r2SCAN+D3(BJ) predicts that a substitutional N impurity at the Se site in Ba2Zn2O2SeTe [P3m1, no. 156] (1 in 4) has an energy of substitution of 4.29 eV.

LDA predicts that a substitutional Sb impurity at the Se site (site 1 of 5) in Mg2Cd4SSe5 [Pm, no. 6] (1 in 10) (remark: doubtful) has an energy of substitution of 2.75 eV.

r2SCAN gives In substituting for Ga in Ti6Ga2P [P-62m] (1 in 6) an energy of substitution of 1.09 eV.

r2SCAN gives the (11-20) surface of GeSi6C [R3m, no. 160] (3.7 Å film) an E_surf of 0.98 J/m².

r2SCAN+SOC gives the neutral C vacancy (site 4 of 6) in Cr3WMo2C6 [P3m1, no. 156] (48-atom cell) a density of states N(E) averaged over approximately EF ± 0.4 eV of 0.346 states/eV per atom.

rev-vdW-DF2 predicts that a two-dimensional (2D) nanosheet of Sn2PtSe6 [R-3, no. 148] (1 layer) (remark: doubtful: two programs disagree under rev-vdW-DF2) has a directionally averaged hole effective mass (harmonic mean) of 0.830 mₑ.

r2SCAN gives a substitutional Cd impurity at the Ga site (4-fold site) in Sc3RuCoGa4 [P3, no. 143] (1 in 12) a density of states N(E) averaged over approximately EF ± 0.4 eV of 0.539 states/eV per atom.

r2SCAN gives a neutral In antisite on the Al site (site 2 of 3) in Sr2Zn3InAl4 [P-4m2, no. 115] (30-atom cell) a density of states N(E) averaged over approximately EF ± 0.4 eV of 0.303 states/eV per atom.

PBEsol predicts that the (010) surface of Sr3SSe2 [Immm, no. 71] (9.2 Å film) has a VBM depth below vacuum of 4.48 eV.

HSE06 gives a substitutional Cd impurity at the In site (site 4 of 5) in In7GaAs8 [Cm, no. 8] (7.14% Cd) a theoretical largest spacing between adjacent energy levels near the Fermi level of 0.289 eV and a theoretical energy gap between occupied and unoccupied states of 0.000 eV.

optPBE-vdW predicts that the (11-20) surface of In2S3 [R-3c, no. 167] (13.1 Å film) has a VBM depth below vacuum of 6.38 eV.

HSE06+D3(BJ) predicts that TaW3S5Se3 [P1] has a density of states N(E) averaged over approximately EF ± 0.4 eV of 0.189 states/eV per atom.

PBEsol predicts that the (10-10) surface of La3In2Ge [P-3m1, no. 164] (4.7 Å film) has a density of states N(E) averaged over approximately EF ± 0.2 eV of 1.205 states/eV per atom.

r2SCAN-L gives Mg substituting for Ti in TiRh7 [Fm-3m] (1 in 4) a density of states N(E) averaged over approximately EF ± 0.4 eV of 1.024 states/eV per atom.

PBEsol predicts that Al substituting for Si (site 2 of 4) in RuSi4P4 [P1] (1 in 16) has an energy of substitution of 0.85 eV.

r2SCAN predicts that the (101) surface of FeIr4Zn [P4/mmm, no. 123] (10.5 Å film) (remark: not the ground state; doubtful) has an E_surf of 2.40 J/m².